Q: What does r2SCAN-D4/SMD//B3LYP-D4 give for the aqueous cleavage of the Si-Si bond of Si(OH)F2-SiH3 (a cluster model of silicon) by water (3 further explicit waters, in pure water, associative path) (remark: this method missed its lab check; the change with temperature is unreliable)?
A: The log10 of the pseudo-first-order Eyring rate constant per bond in s⁻¹ at 80 °C in pure water is -1.0 and the log10 of the pseudo-first-order Eyring rate constant per bond in s⁻¹ at 160 °C in pure water is 0.0.

Q: What does ωB97M-V/C-PCM//B3LYP-D4 give for aqueous Si–C hydrolysis by H2O in SiC or SiCO modeled as a Si(OH)2F-CH2SiH3 cluster (3 additional explicit water molecules, pure water, associative mechanism) (remark: this method missed its lab check; the change with temperature is unreliable)?
A: The log10 of the pseudo-first-order Eyring rate constant per bond in s⁻¹ at 80 °C in pure water is -14.7 and the log10 of the pseudo-first-order Eyring rate constant per bond in s⁻¹ at 160 °C in pure water is -11.3.

Q: What does r2SCAN-D4/SMD//B3LYP-D4 give for the aqueous cleavage of the In-O bond of In(OH)2(H2O)-OIn(OH)2(H2O) (a cluster model of In2O3) by oxalic acid (3 additional explicit water molecules, 1 M etchant, pathway in which the metal first binds the incoming group) (remark: this method missed its lab check; the change with temperature is unreliable; rough, as its top isn't a saddle; the metal has fewer neighbors than in many solids, so may react far more easily than its film; the metal may hold too few waters; ωB97M-V's barriers on metals are below measured ones; forms with a further bridge, which can be much lower, were left out)?
A: The log₁₀(k_TST/s⁻¹) per bond (80 °C, [etchant] = 1 M) is 5.0.

Task: estimate the PBE0-D3(BJ)/SMD//B3LYP-D4 result for Si–O hydrolysis (cluster: SiF3-OSi(OH)F2, model for: SiO2, reagent and solvent: water) (3 additional explicit water molecules, pure water, associative mechanism) (remark: this method missed its lab check; the change with temperature is unreliable).
Answer: log10 of the pseudo-first-order Eyring rate constant per bond in s⁻¹ at 80 °C in pure water 8.8 and log10 of the pseudo-first-order Eyring rate constant per bond in s⁻¹ at 160 °C in pure water 7.8

Q: What does LC-ωPBE-D3(BJ)/SMD//B3LYP-D4 give for aqueous Si-Cl bond hydrolysis in the halogen-etched Si model cluster Si(SiH3)3-Cl (3 additional explicit water molecules, pure water, associative mechanism) (remark: this method missed its lab check; the change with temperature is unreliable)?
A: The log10 of the pseudo-first-order Eyring rate constant per bond in s⁻¹ at 80 °C in pure water is 7.7 and the log10 of the pseudo-first-order Eyring rate constant per bond in s⁻¹ at 160 °C in pure water is 7.2.

Task: estimate the LC-ωPBE-D3(BJ)/SMD//B3LYP-D4 result for Si-Si bond cleavage by aqueous HF in the Si(GeH3)(SiH3)(OH)-SiH3 cluster model of SiGe (3 additional explicit water molecules, 1 M etchant, associative mechanism) (remark: this method missed its lab check; the change with temperature is unreliable).
Answer: log₁₀(k_TST/s⁻¹) per bond (80 °C, [etchant] = 1 M) -4.5

Q: What does r2SCAN-D4/SMD//B3LYP-D4 give for Si–N bond cleavage by HF together with H3O⁺ in the silicon nitride cluster model Si(NH2)(OH)2-N(SiH3)2 in aqueous solution (associative reaction path, 1 M etchant as a preformed complex, 3 added explicit waters) (remark: this method missed its lab check; the change with temperature is unreliable; probably overstates the barrier, as another protonated group would leave first; ωB97M-V's Si-N barriers are far below those from measured etch rates)?
A: The log₁₀(k_TST/s⁻¹) per bond (80 °C, [preassociated etchant] = 1 M) is 9.4.

Q: What does PBE0-D3(BJ)/SMD//B3LYP-D4 give for the aqueous-phase reaction in which peroxyacetic acid oxidizes the Si–H bond of the silicon model cluster Si(SiH3)2(OH)–H (microsolvated by 3 additional H2O, c(etchant) = 1 mol/L, oxidation in multiple steps) (remark: this method missed its lab check; the change with temperature is unreliable)?
A: The log₁₀(k_TST/s⁻¹) per bond (80 °C, [etchant] = 1 M) is -1.0.

Task: estimate the LC-ωPBE-D3(BJ)/SMD//B3LYP-D4 result for the aqueous cleavage of the Si-O bond of Si(OH)3-OH by NH2OH (by its O) (3 further explicit waters, etchant at 1 mol/L, associative path) (remark: this method missed its lab check; the change with temperature is unreliable).
Answer: log₁₀(k_TST/s⁻¹) per bond (80 °C, [etchant] = 1 M) 0.2

Task: estimate the LC-ωPBE-D3(BJ)/SMD//B3LYP-D4 result for the aqueous cleavage of the Si-O bond of Si(OH)3-OH by two HF (3 further explicit waters, etchant at 1 mol/L, its parts already together, associative path) (remark: this method missed its lab check; the change with temperature is unreliable).
Answer: log₁₀(k_TST/s⁻¹) per bond (80 °C, [preassociated etchant] = 1 M) 2.3

Task: estimate the LC-ωPBE-D3(BJ)/SMD//B3LYP-D4 result for Si-H bond cleavage in Si(OSiH3)2(SiH3)-H (cluster model of Si native oxide) by aqueous OH⁻ (3 additional explicit water molecules, 1 M etchant, associative mechanism) (remark: this method missed its lab check; the change with temperature is unreliable).
Answer: log₁₀(k_TST/s⁻¹) per bond (80 °C, [etchant] = 1 M) 4.8

Q: What does DLPNO-CCSD(T)/CBS//B3LYP-D4 plus ωB97M-V/SMD solvation give for F⁻-induced Si–O bond scission in the SiO2 model cluster Si(OSiH3)2(OH)-OSiH3 in water (3 additional explicit water molecules, 1 M etchant, associative mechanism) (remark: this method missed its lab check; the change with temperature is unreliable)?
A: The log₁₀(k_TST/s⁻¹) per bond (80 °C, [etchant] = 1 M) is -1.2.